First-principles data

| compound | symmetry | method | effective mass of electrons [mₑ] |
|---|---|---|---|
| CsCoRuCl$_{6}$ | #5 | r²SCAN+U+rVV10 | 28.00 |